Simulation summary

Compound, Symmetry, Functional, Remark, Result
Nd3P2Te, "P-3m1, #164", r²SCAN, -, density 6.20 g/cm³; energy above competing phases -8 meV/atom; states at Fermi level 0.23 per eV per atom
(001)-oriented LaI4 surface, "P-1, #2", r²SCAN+rVV10, -, semilocal ionisation energy 6.52 eV; semilocal electron affinity 4.84 eV
Ti3VO8, "C222, #21", r²SCAN+U, the magnetic order is undecided, net moment 0.08 μB/atom
MnNi4Ga3, R-3m, r²SCAN, -, bulk modulus 170 GPa
Y3Ru2Cd, "P4/mmm, #123", derived from ABINIT (r²SCAN) and from the RPA on formation and cohesion (on r²SCAN's orbitals), -, disagreement between the RPA's formation energy and the functional's 0.041 eV per atom
PdSeS, "P2_12_12_1, #19", r²SCAN, -, energy of formation -0.33 eV/atom
(021)-oriented epsilon-Cu3Sn surface, "Pmmn, #59", r²SCAN, -, surface energy 0.94 J/m2
RuAsP, "P2/m, #10", r²SCAN, -, net moment 0.00 μB/atom
Cs2ZrO3, Cmcm, G0W0 with spin-orbit coupling, -, computed band gap 6.13 eV
Fe3Pt5, "Ibam, #72", r²SCAN, -, largest atomic moment 3.41 μB; magnetisation 1.19 T; size of the spin polarisation at Fermi level 46 %; lead of parallel spins over the best other order 83 meV per magnetic atom
B2 ScMg, Pm-3m, r²SCAN, -, density 2.47 g/cm³; energy above competing phases -4 meV/atom; cohesive energy 2.91 eV/atom; states at Fermi level 1.15 per eV per atom
ZnAlSbTe, Pmn21, r²SCAN+rVV10, -, computed band gap 1.82 eV
ZnSnAsP, I212121, HSE, -, volume 24.1 Å³/atom
AsTe, "Fm-3m, #225", "a learned potential, quasi-harmonic to first order, on a structure that the potential relaxed and DFT didn't", -, mean linear thermal expansion at 300 K by a learned potential 21.6 10⁻⁶/K; mean Grüneisen parameter at 300 K by a learned potential 2.80; thermal pressure coefficient at 300 K by a learned potential 4.54 MPa/K; thermal expansion along a at 300 K by a learned potential 21.6 10⁻⁶/K; thermal expansion along b at 300 K by a learned potential 21.6 10⁻⁶/K; thermal expansion along c at 300 K by a learned potential 21.6 10⁻⁶/K
Mn2ZnN, "Cmcm, #63", r²SCAN, -, shear modulus 76 GPa; Young's modulus 183 GPa
ZrNi3Ga2, "P6_3/mmc, #194", r²SCAN, -, volume 13.6 Å³/atom